First-principles data

We ran DFT (PBEsol) on TaNbO₅ [Pm, monoclinic] ([100] axis strained uniaxially by -1%) (remark: doubtful) and found that its electron effective mass is 0.51 m_0.
We ran DFT (PBE) on ZrSi₇C₈ [P3m1, trigonal] and found that its electron effective mass is 0.96 m_0.
We ran r2SCAN meta-GGA on CaCdZn₂O₄ [Amm2, orthorhombic] ((010) in-plane biaxial strain of +1.5%) and found that its electron effective mass is 0.24 m_0.
When ordered Ga₁.₅Al₀.₅O₃ [Cm, monoclinic] is calculated with RPBE+D3, the electron effective mass is 0.27 m_0.
When Ba₂MgB₆O₁₂ [R3̄, rhombohedral] (1.5 GPa) is calculated with DFT (PBE), the electron effective mass is 0.53 m_0.
We ran PW91 on a two-dimensional (2D) nanosheet of indium monoselenide (biaxial in-plane strain ε = +1.5%) and found that its electron effective mass is 0.17 m_0.
When SiC (P63mc) is measured, the electron mass is 0.69 m_e (6H). When 6H-SiC [P63mc] is calculated with GLLB-SC, the electron effective mass is 0.61 m_0.
When Pb₃S₂Se [I4/mmm, tetragonal] is calculated with r2SCAN meta-GGA, the electron effective mass is 0.17 m_0.
When Zr₃Si₃N₈ [R3, rhombohedral] is calculated with TPSS, the electron effective mass is 0.94 m_0.
When ordered In₀.₅Ga₀.₅S [P6̄m2, hexagonal] ([11̄00] axis strained uniaxially by -1.5%) is calculated with vdW-DF-cx, the electron effective mass is 0.16 m_0.
When defect chalcopyrite CdAl2S4 [I-4] is calculated with DFT (PBEsol), the electron effective mass is 0.26 m_0.
We ran GLLB-SC on SnGe₇S₂Se₆ [Pm, monoclinic] ((001) in-plane biaxial strain of +1.6%) (remark: doubtful) and found that its electron effective mass is 0.29 m_0.
When Ba2ScTaO6 [P4/mmm] is calculated with DFT (PBE) (remark: doubtful), the electron effective mass is 0.46 m_0.
When NaLaSeTe [R3m] is calculated with DFT (PBE), the electron effective mass is 0.60 m_0.
When InGaAlAs₃ [Cm, monoclinic] ([001] axis strained uniaxially by +0.5%) is calculated with PBEsol+D3, the electron effective mass is 0.05 m_0.
We ran DFT (PBEsol) on Pb₂CaI₆ [P3m1, trigonal] and found that its electron effective mass is 0.34 m_0.
Experimentally, SiO2 (amorphous) has an electron mass of 0.5 m_e (film, tunnelling effective mass, thermally grown thin oxide, Fowler-Nordheim tunnelling). When silica [C2/c, monoclinic] ([100] axis strained uniaxially by -2.25%) is calculated with r2SCAN meta-GGA, the electron effective mass is 0.54 m_0.
When Zn₃SeTe₂ [Imm2, orthorhombic] is calculated with DFT-LDA, the electron effective mass is 0.08 m_0.
We ran DFT-LDA on GeSiN₂O [Cm, monoclinic] and found that its electron effective mass is 0.59 m_0.
We ran PBE+D3(BJ) on hexagonal potassium antimonide and found that its electron effective mass is 0.12 m_0.
We ran DFT (PBEsol) on Ruddlesden-Popper strontium orthotitanate (8 GPa) (remark: doubtful) and found that its electron effective mass is 0.56 m_0.
We ran optB88-vdW on La₂YAl₃O₉ [Cmmm, orthorhombic] ((001) in-plane biaxial strain of +2.4%) and found that its electron effective mass is 0.52 m_0.
We ran DFT (PBEsol) on Li₈GeO₆ [R3̄, rhombohedral] ((0001) in-plane biaxial strain of -0.8%) and found that its electron effective mass is 0.66 m_0.
We ran revPBE on Rb₂Mg₈YLuSb₈ [C2/m, monoclinic] ((001) in-plane biaxial strain of -1%) (remark: doubtful: the gap is so narrow that the bands may be inverted) and found that its electron effective mass is 0.26 m_0.